Calculated properties

Compound, System, Method, Site-projected magnetic moment of the Mo (atomic spheres) at 10.65 fs [Bohr magnetons], Site-projected magnetic moment of the Mo (atomic spheres) at 22.99 fs [Bohr magnetons], Site-projected magnetic moment of the Mo (atomic spheres) at 36.33 fs [Bohr magnetons], Site-projected magnetic moment of the Mo (atomic spheres) at 48.32 fs [Bohr magnetons], Site-projected magnetic moment of the Mo (atomic spheres) at 64.24 fs [Bohr magnetons], Site-projected magnetic moment of the Mo (atomic spheres) at 81.08 fs [Bohr magnetons]
clean Mo(110) + 3.6 N/nm², "recoil ejection of Mo from the surface, kick along the outward normal to Mo, 10 Mo-Mo and 1 Mo-N bonds to the surface, 1.08 Å below the highest atom, 0.84 nm² cell at 0 K, one trajectory at 11.49 eV recoil", r²SCAN molecular dynamics, 0.00, 1.44, 2.60, 3.24, 3.73, 3.95